Calculated properties

SiO2 on Si(001), Si dangling bond (backed by three Si, a model of the Pb1 centre) with added OH near the interface, d_int = 0.7 Å (in Si, from interface #2)
functional: HISS
remark: one site in one model; shallow levels aren't counted; a lower structure may be missing
stable charge q for EV ≤ EF ≤ EC of Si: 0.00 e